DFT results

- Ir3B2 in Fdd2, (010) face, 6.0 Å film: DFT-LDA D(E) averaged from about 0.2 eV below to about 0.2 eV above E_F 0.824 states/eV per atom